Calculated properties

Formula & Space group & Case & Functional & Remark & Result & experiment \\
\hline
Mg$_{4}$S$_{2}$SeTe & Imma, orthorhombic & P incorporated on the S sublattice (PS) (site 1 of 2), 1 of 8 replaced & PBEsol & - & a-axis length 7.568 Å; unit-cell edge length b 10.92 Å; cell parameter along the c axis 7.810 Å; ⟨d⟩ from the doped site to its 6 NNs 2.660 Å; change in cell volume per atom 0.056 % & - \\
Mg$_{2}$CdHg$_{3}$S$_{6}$ & Cm, monoclinic & - & PET-OMAD-S (machine-learned potential) & - & ΔE$_{f}$ -0.7 eV atom⁻¹ & - \\
PdPt2Co3O6 & C2/m & - & PBEsol & - & a-axis length 4.869 Å; unit-cell edge length b 8.434 Å; cell parameter along the c axis 6.112 Å; mass per unit volume 10.56 g/cm^3; average nearest-neighbor distance 1.910 Å; ∠(a, c) of the conventional cell 105.4 degrees & - \\
rock-salt TiN & - & (110) surface, 4.5 Å thick layer & rev-vdW-DF2 & - & theoretical electronic band gap 0.0 eV & bulk TiN (rock-salt (B1), Fm-3m): band gap 0 eV (a metal, no gap) \\
NiPd & R-3m & - & EAM (force field) & - & volume 13 Å³ per atom & - \\
Hf$_{2}$TiNiSi$_{4}$ & Pm, monoclinic & - & LDA & - & volume 15 Å³ per atom & - \\
ordered Zr$_{0.5}$Ti$_{0.5}$Se$_{2}$ & P2/m, monoclinic & sheet, layer count 1 & PBE+D3(BJ) & - & average nearest-neighbor distance 2.593 Å; vertical height h between the lowest and highest atoms 3.216 Å; a-axis length 3.623 Å; unit-cell edge length b 6.276 Å & - \\
Cu$_{2}$ReBr$_{6}$ & R$\bar{3}$, rhombohedral & - & rev-vdW-DF2 & - & magnetic moment 0.3 μB per atom & - \\
AlBAs$_{2}$ & I2$_{1}$2$_{1}$2$_{1}$, orthorhombic & - & r2SCAN & - & a-axis length 5.247 Å; unit-cell edge length b 5.360 Å; cell parameter along the c axis 20.45 Å & - \\
B2 CsBr & - & (110) surface, 6.0 Å thick layer & PBE & doubtful: it includes the strain energy of another functional's geometry & γ$_{surf}$ 0.1 J/m2 & - \\
Pt2Mo-type MoNi$_{2}$ & - & (001) surface, 7.6 Å thick layer & PBEsol & - & E$_{vac}$ − E$_{F}$ 5.3 eV & - \\
BaSrZr$_{2}$O$_{6}$ & I$\bar{4}$2m, tetragonal & - & rigid-ion Morse (force field) & - & Hill shear modulus 97.78 GPa; Hill-averaged Young's modulus 243.2 GPa; elastic tensor component C$_{11}$ 252.6 GPa; elastic tensor component C$_{12}$ 99.50 GPa; elastic tensor component C$_{13}$ 87.89 GPa; elastic tensor component C$_{33}$ 387.4 GPa & - \\